Calculated properties

TbScGe (No. 139) | r²SCAN | interband ε2 (0.5 eV) 23 | interband ε2 (0.75 eV) 16 | interband ε2 (1 eV) 13 | interband ε2 (1.25 eV) 13 | interband ε2 (1.5 eV) 16 | interband ε2 (2 eV) 22